- Cl_Zr in freestanding 1L ZrNCl (β phase): HSE06 q at EF = E_VBM + Eg/2 -1 e, most positive thermodynamically stable charge 2 e, minimum stable charge state -1 e
- reaction MoCl4(g) + CH3OH(g) → Mo(s) + CO(g) + 4 HCl(g): ωB97M(2) with measured sublimation enthalpies (remark: the same calculation in ωB97M-V missed its lab check) enthalpy of reaction at 298 K 0.62 eV